optPBE-vdW predicts that a 2D sheet of copper metagermanate has a largest on-site spin moment of 0.599 μB.
DFT-HSE06 predicts that a substitutional Li impurity at the Pt site (LiPt) in L1₂-ordered Pt₃Ag (Li doping level: 4.17%) has an electronic DOS in a window of about ±0.4 eV centered on the Fermi energy of 0.582 states/eV per atom.
PET-OMat-S (machine-learned potential) gives the Sc₄FeCo₃(100) surface (No. 139) (d_slab = 8.7 Å) a specific surface energy of 1.56 J/m2.
vdW-DF2 predicts that IrPd₂Sn₄ (No. 166) (remark: doubtful: it includes the strain energy of another functional's geometry) has a formation energy from the elements of -0.12 eV atom⁻¹.
DFT-HSE06 gives a substitutional In impurity at the Tl site (InTl) (site 1 of 2) in NaLaTl₂I₆ (No. 146) (In doping level: 25%) (remark: doubtful) a lattice constant c of 21.99 angstrom.
DFT-r2SCAN predicts that the Ag₂GeTe₃(010) surface (No. 36) (d_slab = 3.8 Å) has a specific surface energy of 0.21 J/m2.
DFT (LDA) gives a neutral vacant As site (VAs) (site 3 of 4) in Ga₂AlAs₃ (No. 146) (48-atom supercell) (remark: doubtful) a total spin moment ms of the cell of 0.000 μB and a largest on-site spin moment of 0.000 μB.
DFT-r2SCAN gives a neutral vacant Zn site (VZn) in Ba₂Ag₃ZnAl₄ (No. 115) (40-atom supercell) an average outward relaxation of the first-neighbor shell around the defect of 0.010 angstrom and a maximum host-atom displacement of 0.134 angstrom.
BEEF-vdW predicts that the zinc orthosilicate(101) surface (No. 121) (d_slab = 12.1 Å) has a specific surface energy of 0.68 J/m2.
DFT-HSE06 gives a neutral vacant P site (VP) in CsCaP (No. 129) (48-atom supercell) a calculated widest gap in the density of states around EF of 1.360 eV and a largest on-site spin moment of 0.026 μB.
DFT-HSE06 predicts that the Ta₄Nb₅Rh(101) surface (No. 123) (d_slab = 9.6 Å) (remark: doubtful: it includes the strain energy of another functional's geometry) has a specific surface energy of 2.67 J/m2.
DFT-HSE06 predicts that a neutral vacant In site (VIn) (site 2 of 2) in In₃AlAs₂Sb₂ (No. 42) (32-atom supercell, elemental reference states) (remark: doubtful: it includes the strain energy of another functional's geometry) has an energy of formation of 3.38 eV.
DFT-HSE06 gives a neutral O interstitial defect (Oᵢ) in In₄BSb₅ (No. 8) (30-atom supercell) an electronic DOS in a window of about ±0.4 eV centered on the Fermi energy of 0.007 states/eV per atom.
r2SCAN+rVV10 gives a neutral O interstitial defect (Oᵢ) in Ti₅Te (No. 65) (36-atom supercell) an electronic DOS in a window of about ±0.4 eV centered on the Fermi energy of 1.088 states/eV per atom.
DFT-r2SCAN predicts that Cs₄Mg₂Pb₂AsP₃ (No. 42) has a formation energy from the elements of -0.45 eV atom⁻¹.
RPA@r2SCAN gives TaMoC2 (P4/mmm) an enthalpy of mixing ΔH_mix from the Fm3̄m end members TaC and MoC of 5.886 meV atom⁻¹.
DFT-HSE06 predicts that Tl₃OAt (No. 194) has an atomic volume of 31.2 Å³/atom.
DFT-PBEsol predicts that Pb5Sn3S8 (Pmm2) has an atomic volume of 24.8 Å³/atom.
SevenNet-0 (machine-learned potential) predicts that Mg₂Co₂Ge (No. 127) has an elastic stiffness constant C11 of 145.5 GPa, an elastic stiffness constant C12 of 166.8 GPa, an elastic stiffness constant C13 of 55.72 GPa, an elastic stiffness constant C33 of 115.8 GPa and an elastic stiffness constant C44 of 38.40 GPa.
DFT-HSE06 gives a substitutional Mg impurity at the Zn site (MgZn) in Sc₂RuZn₂ (No. 139) (1/10 substitution) an electronic DOS in a window of about ±0.4 eV centered on the Fermi energy of 0.263 states/eV per atom.
rVV10 predicts that a substitutional S impurity at the Te site (STe) in CdI2-type hafnium(IV) telluride (1/18 substitution) has a substitutional energy of -1.29 eV.
DFT-PBEsol predicts that a substitutional Zr impurity at the W site (ZrW) (15-fold site) in pentatungsten trisilicide (No. 15) (1/20 substitution) has a substitutional energy of -1.18 eV.
BEEF-vdW predicts that a substitutional Sn impurity at the In site (SnIn) in InGa₂N₃ (No. 31) (1/4 substitution) has a substitutional energy of 0.71 eV.
SevenNet-0 (machine-learned potential) gives Si₁₅Cl (No. 166) (near configuration) (remark: doubtful) a pair binding energy (negative = bound) of -1.329 eV.